Computed values

We ran r2SCAN+rVV10 shifted to the HSE06 gap on ZrMgK₂Se₄ in P2/m, #10 and found that its long-wavelength refractive index is 2.50, its ε∞ is 6.27, its optical constant n at 589 nm is 2.67, its double refraction at long wavelengths is 0.264, its birefringence (λ = 589 nm) is 0.407 and its direct absorption edge (α = 1 μm⁻¹) is 1.63 eV.
We ran r2SCAN shifted to the HSE06 gap on SmNaP₂S₆ in P2₁/c, #14 and found that its long-wavelength refractive index is 2.34, its ε∞ is 5.48, its optical constant n at 589 nm is 2.45, its double refraction at long wavelengths is 0.095, its birefringence (λ = 589 nm) is 0.109 and its Abbe value is 17.
We ran r2SCAN+rVV10 shifted to the HSE06 gap on C₂₄H₃₀B₂N₂O₂ in P-1, #2 and found that its long-wavelength refractive index is 1.85, its ε∞ is 3.43, its optical constant n at 589 nm is 2.03, its double refraction at long wavelengths is 0.492, its birefringence (λ = 589 nm) is 0.806 and its direct absorption edge (α = 1 μm⁻¹) is 2.41 eV.
We ran r2SCAN+U shifted to the HSE06 gap on VNiMg₃₀O₃₂ in P4/mmm, #123 and found that its long-wavelength refractive index is 1.72, its ε∞ is 2.96, its optical constant n at 589 nm is 1.74, its double refraction at long wavelengths is 0.000, its birefringence (λ = 589 nm) is 0.000 and its Abbe value is 59.
We ran r2SCAN+rVV10 shifted to the HSE06 gap on C₁₆H₁₄N₂O₄ in P-1, #2 and found that its long-wavelength refractive index is 1.85, its ε∞ is 3.44, its optical constant n at 589 nm is 1.94, its double refraction at long wavelengths is 0.638, its birefringence (λ = 589 nm) is 0.780 and its Abbe value is 12.
We ran r2SCAN+rVV10 shifted to the HSE06 gap on In₂Ba₄O₇ in Cmcm, #63 and found that its long-wavelength refractive index is 1.97, its ε∞ is 3.86, its optical constant n at 589 nm is 2.02, its double refraction at long wavelengths is 0.038, its birefringence (λ = 589 nm) is 0.046 and its Abbe value is 20.
When LaBa₂KS₄ in P2/m, #10 is calculated with r2SCAN+rVV10 shifted to the HSE06 gap, the long-wavelength refractive index is 2.16, the ε∞ is 4.68, the optical constant n at 589 nm is 2.29, the double refraction at long wavelengths is 0.080, the birefringence (λ = 589 nm) is 0.107 and the direct absorption edge (α = 1 μm⁻¹) is 3.06 eV.
When AlNaSbH in R-3m, #166 is calculated with r2SCAN shifted to the HSE06 gap, the long-wavelength refractive index is 2.63, the ε∞ is 6.92, the optical constant n at 589 nm is 2.95, the double refraction at long wavelengths is 0.461, the birefringence (λ = 589 nm) is 0.671 and the direct absorption edge (α = 1 μm⁻¹) is 2.78 eV.
When ZnLaRbS₃ in Cmcm, #63 is calculated with r2SCAN+rVV10 shifted to the HSE06 gap, the long-wavelength refractive index is 2.15, the ε∞ is 4.60, the optical constant n at 589 nm is 2.24, the double refraction at long wavelengths is 0.118, the birefringence (λ = 589 nm) is 0.138 and the Abbe value is 17.
When C₇H₁₄ClNS₂Sn in P-1, #2 is calculated with r2SCAN+rVV10 shifted to the HSE06 gap, the long-wavelength refractive index is 1.80, the ε∞ is 3.23, the optical constant n at 589 nm is 1.84, the double refraction at long wavelengths is 0.176, the birefringence (λ = 589 nm) is 0.201 and the Abbe value is 27.
We ran r2SCAN+U shifted to the HSE06 gap on SrV10O15 in Cmce and found that its long-wavelength refractive index is 2.54, its ε∞ is 6.43, its optical constant n at 589 nm is 3.12, its double refraction at long wavelengths is 0.290, its birefringence (λ = 589 nm) is 0.484 and its direct absorption edge (α = 1 μm⁻¹) is 1.84 eV.
We ran r2SCAN shifted to the HSE06 gap on FeY₆Si₂S₁₄ in P3, #143 and found that its long-wavelength refractive index is 2.38, its ε∞ is 5.68, its optical constant n at 589 nm is 2.47, its double refraction at long wavelengths is 0.019, its birefringence (λ = 589 nm) is 0.024 and its Abbe value is 22.
We ran r2SCAN+rVV10 shifted to the HSE06 gap on NpTl₃Sb₂Te₆ in C2/m, #12 and found that its long-wavelength refractive index is 4.25, its ε∞ is 18.0, its optical constant n at 589 nm is 5.89, its double refraction at long wavelengths is 0.032, its birefringence (λ = 589 nm) is 0.432 and its direct absorption edge (α = 1 μm⁻¹) is 1.30 eV.
When TcRb₂OCl₅ in I4mm, #107 is calculated with r2SCAN+rVV10 shifted to the HSE06 gap, the long-wavelength refractive index is 1.86, the ε∞ is 3.46, the optical constant n at 589 nm is 1.93, the double refraction at long wavelengths is 0.080, the birefringence (λ = 589 nm) is 0.105 and the direct absorption edge (α = 1 μm⁻¹) is 2.50 eV.
When PuBaO₄ in Pbcm, #57 is calculated with r2SCAN shifted to the HSE06 gap, the long-wavelength refractive index is 2.18, the ε∞ is 4.77, the optical constant n at 589 nm is 2.35, the double refraction at long wavelengths is 0.118, the birefringence (λ = 589 nm) is 0.330 and the direct absorption edge (α = 1 μm⁻¹) is 2.52 eV.
We ran r2SCAN shifted to the HSE06 gap + SOC on Cs3Pb2MgF9 in P-3m1 and found that its long-wavelength refractive index is 1.67, its ε∞ is 2.79, its optical constant n at 589 nm is 1.70, its double refraction at long wavelengths is 0.007, its birefringence (λ = 589 nm) is 0.008 and its Abbe value is 33.
We ran r2SCAN+rVV10 shifted to the HSE06 gap on AcBaO₂Br in I4mm, #107 and found that its long-wavelength refractive index is 1.93, its ε∞ is 3.72, its optical constant n at 589 nm is 1.97, its double refraction at long wavelengths is 0.045, its birefringence (λ = 589 nm) is 0.051 and its Abbe value is 33.
We ran r2SCAN+rVV10 shifted to the HSE06 gap on LiCa2LaTe4 in P2/m and found that its long-wavelength refractive index is 2.59, its ε∞ is 6.70, its optical constant n at 589 nm is 2.89, its double refraction at long wavelengths is 0.069, its birefringence (λ = 589 nm) is 0.082 and its direct absorption edge (α = 1 μm⁻¹) is 2.54 eV.
When K3SnF7 in Cm is calculated with r2SCAN shifted to the HSE06 gap, the long-wavelength refractive index is 1.40, the ε∞ is 1.97, the optical constant n at 589 nm is 1.41, the double refraction at long wavelengths is 0.005, the birefringence (λ = 589 nm) is 0.005 and the Abbe value is 91.
When KCsSiO₃ in P-1, #2 is calculated with r2SCAN shifted to the HSE06 gap, the long-wavelength refractive index is 1.61, the ε∞ is 2.58, the optical constant n at 589 nm is 1.62, the double refraction at long wavelengths is 0.018, the birefringence (λ = 589 nm) is 0.019 and the Abbe value is 60.
We ran r2SCAN+rVV10 shifted to the HSE06 gap on PdAg₂Br₈ in C2/m, #12 and found that its long-wavelength refractive index is 2.57, its ε∞ is 6.61, its optical constant n at 589 nm is 3.65, its double refraction at long wavelengths is 0.786, its birefringence (λ = 589 nm) is 2.297 and its direct absorption edge (α = 1 μm⁻¹) is 1.50 eV.
We ran r2SCAN+rVV10 shifted to the HSE06 gap on Rb2PbNpS4 in P2/m and found that its long-wavelength refractive index is 2.35, its ε∞ is 5.53, its optical constant n at 589 nm is 2.56, its double refraction at long wavelengths is 0.253, its birefringence (λ = 589 nm) is 0.367 and its direct absorption edge (α = 1 μm⁻¹) is 1.96 eV.
When In₂MgTe₄ in P-42m, #111 is calculated with r2SCAN+rVV10 shifted to the HSE06 gap, the long-wavelength refractive index is 2.77, the ε∞ is 7.66, the optical constant n at 589 nm is 3.23, the double refraction at long wavelengths is 0.043, the birefringence (λ = 589 nm) is 0.108 and the direct absorption edge (α = 1 μm⁻¹) is 1.69 eV.
We ran r2SCAN shifted to the HSE06 gap on ordered Mg₀.₅Zn₀.₅S in P3m1, #156 and found that its long-wavelength refractive index is 2.12, its ε∞ is 4.49, its optical constant n at 589 nm is 2.19, its double refraction at long wavelengths is 0.002, its birefringence (λ = 589 nm) is 0.005 and its Abbe value is 21.
We ran r2SCAN+U shifted to the HSE06 gap on NiIn2SnO6 in R3 and found that its long-wavelength refractive index is 2.02, its ε∞ is 4.06, its optical constant n at 589 nm is 2.07, its double refraction at long wavelengths is 0.039, its birefringence (λ = 589 nm) is 0.040 and its Abbe value is 25.
We ran r2SCAN shifted to the HSE06 gap on W₂SmCsO₈ in P-3m1, #164 and found that its long-wavelength refractive index is 1.70, its ε∞ is 2.89, its optical constant n at 589 nm is 1.73, its double refraction at long wavelengths is 0.038, its birefringence (λ = 589 nm) is 0.040 and its Abbe value is 39.
When RbTlB₂F₈ in R-3m, #166 is calculated with r2SCAN shifted to the HSE06 gap + SOC, the long-wavelength refractive index is 1.46, the ε∞ is 2.14, the optical constant n at 589 nm is 1.47, the double refraction at long wavelengths is 0.001, the birefringence (λ = 589 nm) is 0.002 and the Abbe value is 59.
When Ag₂NaPS₄ in I-42m, #121 is calculated with r2SCAN shifted to the HSE06 gap, the long-wavelength refractive index is 2.29, the ε∞ is 5.26, the optical constant n at 589 nm is 2.42, the double refraction at long wavelengths is 0.019, the birefringence (λ = 589 nm) is 0.006 and the Abbe value is 13.
We ran r2SCAN shifted to the HSE06 gap on HfC₂N₄ in Pbcn, #60 and found that its long-wavelength refractive index is 2.01, its ε∞ is 4.04, its optical constant n at 589 nm is 2.10, its double refraction at long wavelengths is 0.595, its birefringence (λ = 589 nm) is 0.688 and its Abbe value is 15.
When BiCO₃ in R-3m, #166 is calculated with r2SCAN+rVV10 shifted to the HSE06 gap, the long-wavelength refractive index is 2.34, the ε∞ is 5.46, the optical constant n at 589 nm is 2.52, the double refraction at long wavelengths is 0.219, the birefringence (λ = 589 nm) is 0.440 and the direct absorption edge (α = 1 μm⁻¹) is 2.65 eV.
We ran r2SCAN+U shifted to the HSE06 gap on NiZnCaF₆ in P4₂nm, #102 and found that its long-wavelength refractive index is 1.49, its ε∞ is 2.23, its optical constant n at 589 nm is 1.50, its double refraction at long wavelengths is 0.025, its birefringence (λ = 589 nm) is 0.025 and its Abbe value is 78.
When KRb₅O₃ in P2/m, #10 is calculated with r2SCAN+rVV10 shifted to the HSE06 gap, the long-wavelength refractive index is 1.78, the ε∞ is 3.16, the optical constant n at 589 nm is 1.85, the double refraction at long wavelengths is 0.002, the birefringence (λ = 589 nm) is 0.003 and the Abbe value is 14.